First-principles data

We ran DFT-r2SCAN on a Sn5Ba3(100) slab (space group Cmcm) and found that its work function is 2.45 eV.
When the (11-20) surface of LaNi4Cu (space group P-6m2) is calculated with DFT-r2SCAN, the work function is 3.73 eV.
When a NiW2B2(010) slab (space group Immm) (spin-restricted) is calculated with DFT-r2SCAN, the work function is 5.13 eV.
We ran r2SCAN+rVV10 on a SnAg3Te3(11-20) slab (space group R-3) and found that its work function is 4.95 eV.
We ran DFT-PBEsol on a Be2Ni3Si(11-20) slab (space group P-3m1) (spin-restricted) and found that its work function is 5.16 eV.
We ran DFT-r2SCAN on a Mo3Si4(103) slab (space group I4/mmm) and found that its work function is 4.90 eV.
We ran DFT-r2SCAN on the (100) surface of Fe2Co3Si (space group Cmmm) and found that its work function is 4.87 eV.
When the (11-22) surface of Ca2Au7Al3 (space group P-6m2) is calculated with DFT-r2SCAN, the work function is 4.05 eV.
We ran DFT-r2SCAN on the (31-1) surface of Zr2V2C3 (space group C2/m) and found that its work function is 3.84 eV.
We ran DFT-r2SCAN on a V2TiC2(010) slab (space group Immm) and found that its work function is 4.02 eV.
When an Al3Sc7(105) slab (space group Immm) is calculated with DFT-PBEsol, the work function is 3.79 eV.
We ran DFT-r2SCAN on a rocksalt LaS(100) slab (space group Fm-3m) and found that its work function is 2.07 eV. When LaS (phase not stated) is measured, the work function is 4.15 eV (1700 K, thermionic emission).
When the (105) surface of Hf2Zn (space group I4/mmm) is calculated with DFT-r2SCAN, the work function is 3.98 eV.
When a NiLa2N3(114) slab (space group Immm) is calculated with DFT-r2SCAN, the work function is 2.56 eV.
We ran r2SCAN+rVV10 on a Ta3Si2(111) slab (space group P4/mbm) and found that its work function is 4.59 eV.
We ran DFT-r2SCAN on a LaBa4O5(001) slab (space group I4/m) and found that its work function is 2.53 eV.